According to r2SCAN, Cu substituting for Pd (12-fold site) in Pd5HgAs (P4/mmm) (1 in 20) has a unit-cell edge length a of 4.018 Å, a c-axis length of 7.032 Å, a mean dopant–neighbour distance over the 12 closest atoms of 2.837 Å and a relative change in volume per atom of -0.526 %.
At the optB86b-vdW level, VW2GeSi5 (Fmm2) (remark: doubtful: it includes the strain energy of another functional's geometry) shows a formation energy from the elements of -0.29 eV/atom.